Task: estimate the r2SCAN meta-GGA result for an O vacancy (charge +2) in non-crystalline In-Ga oxide of metal composition In:Ga = 1:2 (remark: not checked against measurements; a learned potential made the glass; with the core hole its sign may differ; some sites include a lasting rearrangement of the glass).
Answer: 1σ scatter of initial-state O 1s core-level binding-energy shifts over 37 sites, each averaged over the O within 4 Å of the defect, with respect to the same atoms in the defect-free structure 0.13 eV